Ti2WPd [P4/mmm] was studied in EAM (force field) (remark: without LO-TO splitting), where its top optical phonon equals 248 cm-1.